Calculated properties

## CuAlTe2 in I-42d
r2SCAN meta-GGA results
density: 5.21 g/cm³
energy above competing phases: -34 meV/atom
experiment: density = 5.5 g/cm³ (chalcopyrite)

## AgCuHgGeSe4 in I-4
r²SCAN+rVV10 results
density: 6.47 g/cm³
energy above competing phases: 12 meV/atom
cohesive energy: 3.12 eV/atom
states at Fermi level: 0.00 per eV per atom

## Hg2SiSe4 in I-4
r²SCAN+rVV10 results
density: 6.85 g/cm³
energy above competing phases: -9 meV/atom
cohesive energy: 2.81 eV/atom

## Mg2SnSb2 in P-3m1
r²SCAN+rVV10 results
density: 4.86 g/cm³
cohesive energy: 2.82 eV/atom

## AlGa2Fe2N5 in I-4m2
r2SCAN meta-GGA results
density: 5.22 g/cm³
energy above competing phases: 33 meV/atom
cohesive energy: 4.87 eV/atom

## GaCoFe in P-3m1
r2SCAN meta-GGA results
density: 8.54 g/cm³
energy above competing phases: 75 meV/atom
cohesive energy: 4.21 eV/atom
states at Fermi level: 0.44 per eV per atom

## IrCoSe3 in P2_1/c
r²SCAN+rVV10 results
density: 9.48 g/cm³
energy above competing phases: 56 meV/atom
cohesive energy: 4.45 eV/atom

## Co3Mn5O16 in Cm
r²SCAN+U results
density: 5.00 g/cm³
energy above competing phases: 99 meV/atom